First-principles data

Compound	System	Functional	Remark	Result
Si(100)-(2×1), with one H on each dimer atom	band of the bend of SiH bonded to three Si (8 modes per cell) at the reacting site before the step Si-H* + RuCp2 → Si-Ru(C5H5)* + CpH, 1.2 nm² cell	rev-vdW-DF2	-	intensity-weighted band centre (harmonic) 590 1/cm
hydroxylated monoclinic HfO2(-111) with terminal and bridging OH densities of 2.3 and 2.3 nm⁻² respectively	band of the bend of OH bonded to two Hf (the 4th highest in wavenumber of 4 such; one mode per cell) at the reacting site before the step (O)2HfCl2* + H2O → (O)2HfCl(OH)* + HCl (earlier: HfCl4 binds at O-H and loses Cl as HCl, then the grafted group loses Cl as HCl to another O-H), A_cell = 1.3 nm²	PBEsol	such values missed their lab check in r2SCAN+rVV10	harmonic vibrational frequency 851 1/cm
β-Si3N4	B-for-Si substitution adjacent to H in an interstitial position, charge 0, C1 symmetry, local vibrational mode: the 3rd highest of 4, mainly a stretch of N-B	RPBE at r2SCAN's lattice	may lie within the host's longitudinal optical band	harmonic frequency 1141 1/cm
Ge(100)-(2×1):H,SH (one of each per dimer, SH at the same end of every dimer in a row)	band of the torsion of SH bonded to Ge (one mode per cell), A_cell = 1.3 nm²	PBEsol	-	harmonic vibrational frequency 350 1/cm
hydroxylated α-cristobalite SiO2(101) (single silanols, 4.9 OH/nm²)	band of the O-H stretch of OH bonded to Si (3 modes per cell) at the reacting site before the step O-H* + SiPh(OMe)3 → O-SiPh(OMe)2* + MeOH, A_cell = 1.6 nm²	r2SCAN+rVV10	such values missed their lab check in r2SCAN+rVV10	intensity-weighted band centre (harmonic) 3772 1/cm; Morse-estimated fundamental ν_01 3582 1/cm; harmonic frequency of the deuterated isotopologue (D replacing H) 2747 1/cm
hydroxylated monoclinic ZrO2(-111), with 4.5 bridging OH per nm²	band of the bend of OH bonded to two Zr (one mode per cell) at the reacting site before the step O-H* + SiMe3(NMe2) → O-SiMe3* + HNMe2, 1.3 nm² cell	rev-vdW-DF2	such values missed their lab check in r2SCAN+rVV10	harmonic vibrational frequency 753 1/cm
CuAu-I ordered In0.5Ga0.5As	Si-for-Ga substitution adjacent to H in an interstitial position, In and Ga in alternate (001) planes (the real alloy is mostly random), charge 0, Cs symmetry, local vibrational mode: the highest of 5, mainly a stretch of Si-H	HSE06 at r2SCAN's lattice	-	harmonic wavenumber for a supercell of 64 lattice sites with single-k-point sampling 1947 1/cm
AlN(0001), with three F for every four top Al atoms	band of the Al-F stretch of F bonded to Al (3 modes per cell), A_cell = 1.0 nm²	rev-vdW-DF2	the slab has an unscreened polarization field	intensity-weighted band centre (harmonic) 783 1/cm